crystal & space group & functional & maximum absolute site-projected moment within Mn spheres [μ_B] \\
\hline
CsLuMnO3 & Cmcm & HSE06 & 3.81 \\